- (0001) surface of fluorinated α-Al2O3, 15.3 F atoms/nm², ligand transfer F* + HCl → Cl* + HF, which hands Cl to a top Al atom (originally bonded to 3 O and 3 F), 1.37 nm² cell: r2SCAN+rVV10 q_Bader(Al, reacting atom) at the TS 2.58 e, q_Bader(F, reacting atom) at the TS -0.78 e, q_Bader(H, reacting atom) at the TS 0.69 e, q_Bader(Cl, reacting atom) at the TS -0.73 e
- hydroxylated (-111) surface of monoclinic HfO2 with 2.3 terminal and 2.3 bridging OH groups per nm², surface O atom (bonded to 3 Hf, and to Ru of the adsorbate; 1.4 Å below the adsorbate-free surface's top heavy atom; one of 2 alike) beside the adsorbed product of the step O-H* + RuCp2 → O-Ru(C5H5)* + CpH, coverage 0.76 per nm²: HSE06 ΔSCF on r2SCAN+rVV10 geometries (remark: its lab check passed, but had no case like this; the product may have lower forms) O 1s BE (vs. E_vac of the adsorbate-free surface, one-point calibration to experiment) 535.14 eV, oxygen 1s core-electron binding energy shift (ΔCEBE) from the same level in the substrate -0.06 eV
- an isolated pair of neutral Si and Ge atoms, lowest electronic state found, relative to the separate atoms: scalar-relativistic PBE0 (remark: not checked against measurements) interaction potential at an internuclear distance of 0.5 Å 887.9 eV, interaction potential at an internuclear distance of 0.6 Å 509.7 eV, interaction potential at an internuclear distance of 0.7 Å 289.6 eV, interaction potential at an internuclear distance of 0.8 Å 170.3 eV, interaction potential at an internuclear distance of 0.9 Å 104.9 eV, interaction potential at an internuclear distance of 1 Å 67.20 eV
- amorphous In-Zn-O with In:Zn = 1:3, In atom (bonded to 6 O; to 5 O without the defect; 3.05 Å from the defect) at an O vacancy holding one H (charge -1; as H on metal; the missing O was bonded to 3 In and 1 Zn; nearest metals In at 1.7 Å, Zn at 2.0 Å, Zn at 2.2 Å, Zn at 2.7 Å and Zn at 3.0 Å): HSE06 on r2SCAN geometries (remark: such values missed their lab check, which had only other elements; a learned potential made the glass; it may ionize in a larger cell; metals trap two of the electrons, and in HSE06 such forms are almost never as stable as charge +1) ¹¹⁵In quadrupolar coupling constant C_Q 283 MHz
- free-standing (001) slab of polar orthorhombic (Pca21) ZrO2 with 2 cation layers, polar axis c, with 2 H2O taken up on each face per 27 Å² cell, faces named by its polarization as cut: r2SCAN+rVV10 (remark: not checked against measurements; the film left that phase as it relaxed, and what it became depends on the search; sensitive to the arrangement of H; the k-mesh can miss a band edge) ionisation energy of the positively polarised face 5.27 eV, IE of the P⁻ face 5.26 eV, electron affinity of the positive polar surface 0.71 eV, electron affinity χ of the negatively poled surface 0.71 eV, calculated band gap (counting any surface states) 4.55 eV
- charge-compensated Sc-doped tetragonal Hf0.5Zr0.5O2 (P42/nmc) with Sc on 6.25% of cation sites and vacancies on 1.56% of O sites, clamped to the polar phase's (111) plane at +3% biaxial strain, in its own lowest orientation, one quasi-random Hf15Zr15Sc2O63 cell: DFT (r2SCAN) (remark: not checked against measurements; the tetragonal cell is distorted, and is tetragonal only on average) pseudocubic lattice parameter, shortest axis 5.123 Å, median of the three pseudocubic lattice parameters 5.133 Å, longest pseudocubic axis 5.260 Å
- neutral loss of OH on electron ionization of gaseous WCl2(OH) (products: WCl2⁺ + OH + 2 e⁻): PBE0-D3(BJ)//ωB97X-D3(BJ) (remark: not checked against measurements) thermochemical threshold at 0 K 12.77 eV
- CH2NC(CH3)NC(ads) → CHNC(CH3)NC(ads) + H(ads) on the Ni(111) surface: rev-vdW-DF2 (remark: this method missed its lab check) activation barrier relative to the adsorbed reactant 0.50 eV
- InGaZnO4 in a low-density amorphous state at 5.24 g/cm³, Zn atom (bonded to 4 O; 3.97 Å from the defect) at an O vacancy (charge 0; the missing O was bonded to 2 In and 1 Ga; nearest metals In at 1.7 Å, In at 1.8 Å, Ga at 2.2 Å, Ga at 2.9 Å and In at 3.4 Å): DFT (r2SCAN) (remark: such values missed their lab check; a learned potential made the glass) ⁶⁷Zn quadrupole coupling constant (C_Q) 31.0 MHz, ηQ 0.56
- dissociation of adsorbed CO2 into adsorbed CO and an adsorbed O atom on Ni-terminated δ-Ni2Si(100) (axes b < a < c): rev-vdW-DF2 (remark: this method missed its lab check) activation barrier relative to the adsorbed reactant 0.53 eV, apparent activation energy relative to the gas-phase reactant 0.11 eV
- polar orthorhombic (Pca21) ZrO2 with Y on 6.25% of the cation sites and compensating vacancies on 1.56% of the O sites, (001) film at -3% biaxial strain, one quasi-random Zr30Y2O63 cell, lowest unconstrained path found for polarization reversal in 32 formula units: HSE06 on r2SCAN+rVV10 geometries (remark: not checked against measurements; the path passes a structure below both polar states) ferroelectric switching energy barrier 34.2 meV per formula unit
- amorphous In-Ga-Zn oxide (In:Ga:Zn = 3:2:1), Ga atom (bonded to 4 O at 1.81 to 1.94 Å), defect-free, quenched sample 1: r2SCAN with semicore states (remark: such values missed their lab check; a learned potential made the glass) ⁷¹Ga quadrupolar coupling constant C_Q -23.7 MHz
- bare, step-free MnP-type NiSi(001) surface with Si as the terminating layer, cut with its top layer 0.59 Å above the next (Ni) layer, primitive surface cell: r2SCAN + Boltzmann transport (remark: this method missed its lab check on pure metals; the bare face reconstructs in a wider cell) 1 − p, with p the Fuchs specularity parameter (0 for specular reflection) 0.219, excess resistivity × film thickness per surface, thick-film limit, mean over current directions 3.86 μΩ cm nm, one surface's contribution to (ρ − ρ0)d in a thick film with current along [010] 6.76 μΩ cm nm, one surface's contribution to (ρ − ρ0)d in a thick film with current along [100] 0.96 μΩ cm nm, surface diffuseness 1 − p of the unrelaxed structure (0 = fully specular) 0.189, (ρ_film − ρ0)·t/2 for a thick film with two identical, totally diffuse surfaces 17.67 μΩ cm nm
- diamond cubic Si [Fd-3m], Mo on Si's site, charge -1, spin 1/2, about D2d symmetry, nucleus: Si with 4 Si at 2.35 to 2.36 Å, 5.94 Å from the atom with the most spin, mean of 4 alike: r2SCAN on HSE06 geometries Voronoi spin population of the atom 0.003 electrons
- amorphous SiO2 with 4.1 OH groups/nm², surface O atom (bonded to H and Si, and to Al of the adsorbate; donating an H bond to O; 1.3 Å below the adsorbate-free surface's top heavy atom) beside intact adsorbed AlEt3, coverage 0.69 per nm²: r2SCAN on r2SCAN+rVV10 geometries (remark: one small patch, and a learned potential made the glass; the surface is metastable, as it has a lower form; at best metastable, as a reacted form is lower) initial-state Bader charge of O (no core hole) -1.55 e, Bader charge on O in the core-hole state, including the charge of the hole -0.93 e
- tellurium-doped silicon (Fd-3m) with a substitutional dopant concentration of 9.2×10²⁰ cm⁻³ (1.85 at.%), periodic array of neutral dopants, at the undoped r2SCAN lattice, no spin-orbit coupling: LAK on r2SCAN geometries (remark: not checked against measurements) doping-induced shift of the lowest level of the split conduction band edge -0.187 eV, unfolded spectral weight of the lowest component of the split conduction band minimum 81 %, shift of the second-lowest split CBM level upon doping 0.119 eV, spectral weight of the first excited sublevel of the split conduction band minimum (CBM) 13 %
- HI/Mo(110), clean surface, coverage 0.89 per nm², intact: vdW-DF2 (remark: the same calculation in r2SCAN+rVV10 missed its lab check; at best metastable, as a reacted form is lower in r2SCAN+rVV10) adsorption energy (negative if bound) -0.42 eV
- clean Ru(0001) surface, W atom (bonded to 6 F, and to Ru of the surface) of intact adsorbed WF6, coverage 0.99 per nm²: PBEsol ΔSCF on r2SCAN+rVV10 geometries (remark: not checked against measurements; less sure for a transition metal in a compound) W 4f7/2 binding energy shift relative to W bonded to 6 F in gas-phase WF6, with the work function of the adsorbate-free surface added -6.14 eV
- wurtzite Al0.83Sc0.17N with 8.33% Ga on the cation sublattice, stress-free, one quasi-random Al36Sc8Ga4N48 cell: DFT (r2SCAN) static relative permittivity εr normal to c at constant strain 8.80, low-frequency dielectric constant for E ∥ c, clamped cell 10.99
- interface-adjacent O vacancy for o-Hf0.5Zr0.5O2(100) on a-SiO2, 4.6 Å into the amorphous SiO2 from interface 2, at a site bonded to 2 Si: DFT (r2SCAN) (remark: one site in one model; not converged with the cell's size; the same calculation in HSE06 missed its lab check) effective correlation energy U (negative for negative-U behavior), charge state +1 -2.66 eV
- bare Ta(110) surface, ordered monolayer of the thiol C4H10S (R-SH → RS* + ½ H2, R = butyl), 3.72 molecules per nm², 2 per cell: r2SCAN+rVV10 on rev-vdW-DF2 geometries (remark: this kind of calculation missed its lab check; such changes were mostly too negative) work function shift relative to the uncoated surface -2.32 eV
- OH⁻ attack on SiH(SiH3)2–F (molecular model of silicon after a halogen etch) in water with rupture of the Si–F bond, 3 further explicit waters, etchant at 1 mol/L, associative path: ωB97M-V/SMD//B3LYP-D4 (remark: this method missed its lab check; rough, as its top isn't a saddle) gas-phase electronic energy term in the Gibbs free energy barrier ΔG‡ at 25 °C -46.3 kJ mol⁻¹, ΔΔG‡_solv (continuum model, 25 °C) 17.0 kJ mol⁻¹, ZPE contribution to ΔG‡ at 25 °C 10.7 kJ mol⁻¹, thermal enthalpy correction to ΔG‡ (excluding ZPE) at 25 °C -1.0 kJ mol⁻¹, activation entropy term −TΔS‡ at 25 °C 53.3 kJ mol⁻¹
- amorphous TiO2 with 4.1 OH/nm², reaction MoCl5 → MoCl4* + Cl* at a full inhibitor layer of (dimethylamino)trimethylsilane (bound by SiMe3(NMe2) + H* → SiC3H9* + C2H7N; 3.4 per nm²), less one molecule per cell,, 1.46 nm² cell, gas at 10 Pa: transition-state theory on r2SCAN+rVV10 (remark: not checked against measurements; a product has no bond to the surface, and might desorb; from a constrained structure, not a true saddle; one patch of a glass that a learned potential made; the product can fall back, so it assumes a further step that takes 1 s; with estimated vibrations) log10 of the net rate per site in s⁻¹ at 250 °C, for this reaction in the absence of competing ones -3.0, log10 of the net rate per site in s⁻¹ at 400 °C, for this reaction in the absence of competing ones -5.5, log10 of the net rate per site in s⁻¹ at 550 °C, for this reaction in the absence of competing ones -7.1
- In-Ga-Zn oxide (amorphous, 2:1:3 metal atomic ratio), Zn atom (bonded to 4 O; 2.46 Å from the defect) at interstitial H (charge -1; as a hydroxyl; nearest metals Zn at 2.4 Å, Zn at 2.5 Å, In at 2.6 Å, In at 2.6 Å and In at 2.7 Å): HSE06 on r2SCAN geometries (remark: such values missed their lab check; a learned potential made the glass; metals trap two of the electrons, and in HSE06 such forms are almost never as stable as charge +1; includes a lasting rearrangement of the glass; the sign means little, as η is near 1) ⁶⁷Zn quadrupole coupling constant (C_Q) 17.1 MHz
- gaseous GaO⁺, triplet, cation of: gallium monoxide: ωB97X-D3(BJ) Ga–O separation 1.865 Å
- La3Pt4Zn4 [Immm], r2SCAN structure, axes a < b < c: DFT (r2SCAN) ρ₀λ product along a (constant mean free path approximation) 13.2 ×10⁻¹⁶ Ω m², (ρ₀λ)_b, constant mean free path 18.4 ×10⁻¹⁶ Ω m², resistivity–mean free path product for transport along c, constant-λ approximation 27.8 ×10⁻¹⁶ Ω m², resistivity scaling figure of merit ρλ (constant-λ approximation, from orientation-averaged σ) 18.0 ×10⁻¹⁶ Ω m²
- gaseous MoCl2(PMe3)2, name: dichlorobis(trimethylphosphine)molybdenum: r2SCAN-D4//ωB97X-D3(BJ) (remark: not checked against measurements; a ground state's spin is unsure) IP_vert 6.49 eV, adiabatic ionization energy 5.71 eV, vertical electron affinity EA_v 0.40 eV, electron affinity E(optimized neutral) − E(optimized anion) 0.75 eV, vertical detachment energy (VDE) of the anion 1.04 eV
- 4H-silicon carbide, silicon-chlorine pair (Si_{C}–Cl_{C}), 4H polytype, charge +3, C1 symmetry, local vibrational mode: the highest of 2, in a phonon gap: HSE06 at r2SCAN's lattice (remark: its lab check passed, but had no case like this) harmonic vibrational wavenumber 698 cm^-1
- bulk solid phase of ZrF4 [C2/c], etch reaction ZrF4(s) + 2 THF(g) → ZrF4(THF)2(g): HSE06-D3(BJ)//r2SCAN+rVV10 (remark: only r2SCAN+rVV10 has a lab check's verdict) overall reaction energy per removed atom 0.58 eV
- STHs (O-O peroxide defect, q = +2) in a-Ga-Zn-O (Ga/Zn = 5/1), on atoms within a few Å of an O site at the top of the valence band, originally bonded to Ga at 1.83 Å, Ga at 1.84 Å, Zn at 2.01 Å: DFT (r2SCAN) (remark: a learned potential made the glass; not checked against measurements, and a related check on crystals missed; a single hole may be bound too weakly; one site in one model; a lower form of another sort isn't counted; the holes would rather be in the valence band) correlation energy U -0.62 eV
- the reaction cyclo[CH(SiH3)CHCHCHCH]* → (Cp)* + SiH3* on Si-terminated MnP-type RhSi(011) (axes b < a < c): rev-vdW-DF2 (remark: not checked against measurements; a pose with a barely broken bond is lower) energy change of the surface reaction, each species adsorbed on its own -0.31 eV
- gas-phase ion-pair formation e⁻ + As(iPr)Cl2 → As(iPr)Cl⁺ + Cl⁻ + e⁻: PBE0-D3(BJ)//ωB97X-D3(BJ) (remark: not checked against measurements) thermochemical threshold at 0 K 7.69 eV